When Mn6GeO8 (space group I-4) is calculated with r²SCAN+U, the net magnetization is 0.00 μB per atom.
When LiMn3 (space group Fm-3m, No. 225) is calculated with DFT (r2SCAN), the net magnetization is 1.00 μB per atom.
We ran DFT (r2SCAN) on SmCr2Si2 (space group P4/mmm, No. 123) (remark: 4f moments left out) and found that its net magnetization is 0.00 μB per atom.
We ran DFT (r2SCAN) on Ba3La2Sb4 (space group R3, No. 146) and found that its net magnetization is 0.00 μB per atom.
When Ca2CuFeO3S (space group P4/nmm, No. 129) is calculated with DFT (r2SCAN), the net magnetization is 0.00 μB per atom.
We ran r²SCAN+rVV10 on GaTiAsO6 (space group Pna21, No. 33) and found that its net magnetization is 0.00 μB per atom.
We ran r²SCANh on PbZrO3 (lead zirconium oxide) (space group Pbam, No. 55) and found that its net magnetization is 0.00 μB per atom.
We ran DFT (r2SCAN) on RuSiO4 (space group Cmcm, No. 63) and found that its net magnetization is 0.00 μB per atom.
We ran DFT (r2SCAN) on VMoCoAgZnSi (space group P1, No. 1) (remark: the magnetic order is undecided) and found that its net magnetization is 0.00 μB per atom.
When Zn3TeSe2O4 (space group P1, No. 1) is calculated with r²SCAN+rVV10, the net magnetization is 0.00 μB per atom.
When In2GeS5 (space group C2/m, No. 12) is calculated with r²SCAN+rVV10, the net magnetization is 0.00 μB per atom.
We ran DFT (r2SCAN) on Co11Ni2Ga3 (space group R-3m, No. 166) and found that its net magnetization is 1.31 μB per atom.
We ran DFT (r2SCAN) on CuIn2Ge2N5 (space group P21) and found that its net magnetization is 0.00 μB per atom.
We ran DFT (r2SCAN) on CuPdO2 (space group Pmmm, No. 47) and found that its net magnetization is 0.00 μB per atom.
We ran r²SCAN+rVV10 on Ba4MnTi3(BO3)8 (space group R-3c, No. 167) (remark: the magnetic order is undecided) and found that its net magnetization is 0.07 μB per atom.
When BeReN3 (space group C2/m, No. 12) is calculated with DFT (r2SCAN), the net magnetization is 0.00 μB per atom.
When Na3ZnMn2FeSc3O10 (space group Cm, No. 8) is calculated with DFT (r2SCAN), the net magnetization is 0.00 μB per atom.
We ran DFT (r2SCAN) on RbNbO3 (rubidium niobate) (space group R3m, No. 160) and found that its net magnetization is 0.00 μB per atom.
When Cu3Nb2N3S (space group Amm2) is calculated with r²SCAN+rVV10, the net magnetization is 0.00 μB per atom.
We ran r²SCAN+U on NaCa5Ni4O12 (space group C2, No. 5) and found that its net magnetization is 0.23 μB per atom.
When YVI5 (space group P-1, No. 2) is calculated with r²SCAN+U+rVV10 (remark: the magnetic order is undecided), the net magnetization is 0.43 μB per atom.
When Sc6ZnGaC2 (space group Fm-3m, No. 225) is calculated with DFT (r2SCAN), the net magnetization is 0.00 μB per atom.
When MnRhGa (space group P3m1, No. 156) is calculated with DFT (r2SCAN), the net magnetization is 0.00 μB per atom.
We ran DFT (r2SCAN) on W3SiN5 (space group C2/m, No. 12) and found that its net magnetization is 0.00 μB per atom.